Calculated properties

RbTlPdF₃Br (Pm) by GAM → computed electronic band gap 1.0 eV
ordered Zr₀.₅Ti₀.₅Ni₃ (Cmmm) by r2SCAN+rVV10 → density of electronic states g(E) within roughly 0.2 eV on either side of the Fermi level 0.690 states/eV per atom
ZnGa2SeSTe2 (P1) by DD-r2SCANH → computed electronic band gap 2.4 eV
ZnAl₃ (C2/m) by PBEsol → resistivity ρ at 300 K 4 uOhm cm
InB₄N₅ (Imm2), at a pressure of 4.5 GPa by DSH (remark: doubtful: differences from other cells or methods may come from unequal k-meshes, smearings or other settings) → computed Eg^dir 4.179 eV
Ti₃MoRu₂ (Cmmm) by r2SCAN → cell volume per atom 15 Å³/atom
Ag₃InGa₂S₆ (C2/m) by PBEsol (remark: doubtful: it relaxed to a cell whose proportions differ from the given one's by over 8%) → vL (polycrystal) 4.180 km/s, transverse elastic wave velocity in the polycrystal 1.691 km/s, θD from elastic constants 206.3 K
BaZn₂Sn (R-3m) by SevenNet-0 (machine-learned potential) → lowest zone-centre optic mode frequency (negative when imaginary) 49.35 cm⁻¹
Sc3Zr3Ru3CuPt2 (Imm2) by HSE06 → E_f -0.9 eV/atom
Ag2ZrCl6 (R-3), +1% biaxial strain in the (0001) plane by r2SCAN+D3(BJ) → lowest zone-centre optic mode frequency (negative when imaginary) 29.63 cm⁻¹
Cs2TeCl4I2 (I4/mmm) by r2SCAN → computed electronic band gap 2.0 eV
Pt₂Ni₂AgIrAl₆ (I4mm) by LDA (remark: doubtful: it includes the strain energy of another functional's geometry) → E_mix (ref. PtNiAgAl₃ and PtNiIrAl₃, both P4mm) 14.01 meV/atom
ordered Al₀.₂₅In₀.₅Ga₀.₂₅OF (Cm) by SevenNet-0 (machine-learned potential) → θD from elastic constants 380.8 K
Ta₅W (P4/mmm) by HSEsol → cell volume per atom 17 Å³/atom
Nb₂TiMo₂ (I4/mmm) by HSE06 → density of electronic states g(E) within roughly 0.2 eV on either side of the Fermi level 1.050 states/eV per atom
Ta₂Mn (P2₁/m) by PBEsol → bulk modulus K 226 GPa